DFT results

transition-state theory on r2SCAN+rVV10 run on amorphous SiO2 with 4.1 OH per 100 Å² of surface, reaction OH* + ethanedithiol → C2H5S2* + H2O (ethanedithiol = 1,2-ethanedithiol), 1.45 nm² cell, gas at 10 Pa (remark: this method missed its lab check on sticking probabilities; one patch of a glass that a learned potential made; the slab has a lower form) finished: Arrhenius parameter Ea for the rate constant from the adsorbed state at 250 °C = 1.58 eV, log10(A / s⁻¹) for the reaction from the adsorbed state at 250 °C = 10.3, log10 of the rate constant from the adsorbed state in s⁻¹ at 250 °C = -4.9, log10 of the reverse rate constant in s⁻¹ at 250 °C = 2.5, lg of the reactive collision probability at the surface at 250 °C = -13.9